Calculated properties

gaseous HfCpMe2, name: (cyclopentadienyl)dimethylhafnium / G0W0@ωB97X-D3(BJ)//ωB97X-D3(BJ) (remark: not checked against measurements) / binding energy of occupied level 13 (counted from the highest, with levels of like energy grouped): 22.8 eV / binding energy of occupied level 14 (counted from the highest, with levels of like energy grouped): 27.2 eV / binding energy of occupied level 15 (counted from the highest, with levels of like energy grouped): 39.3 eV
hexagonal TiB2 (space group P6/mmm, no. 191), vacancy-mediated Nb diffusion, substitutional on the Ti site, paired with a Ti vacancy, chemical potentials limited by the elemental phases or spontaneous vacancy formation, competing compounds neglected / optB86b-vdW on r2SCAN geometries (remark: the same calculation in r2SCAN missed its lab check; may not be converged with the cell's size; diffusion in real samples may be far faster) / activation energy of diffusion with equilibrium vacancies (Ti-rich): 12.22 eV / activation energy of diffusion with equilibrium vacancies (B-rich): 8.93 eV
4-atom Nb cluster on the bare GaAs(110) surface, putative global minimum, unreacted with the surface / r2SCAN+rVV10 (remark: this method missed its lab check; an atom lies within the surface; a much lower form counts as reacted only by a slightly stretched bond; a larger cell may hold a lower, longer shape; rests on an intact structure that is metastable against reacting with the surface; the flat form isn't level) / energy to detach one atom as an isolated adatom: -0.17 eV
wurtzite GaN, Cd at the Ga position neighboring Mg at the Ga position, charge 0, spin 1, about Cs symmetry, nucleus: Mg with 4 N at 2.02 to 2.06 Å, part of the defect, 2.06 Å from the atom with the most spin / DD-PBE0 on HSE06 geometries / quadrupole coupling eQVzz/h of ²⁵Mg: 7.15 MHz / net spin on the atom (in its Voronoi cell): 0.001 electrons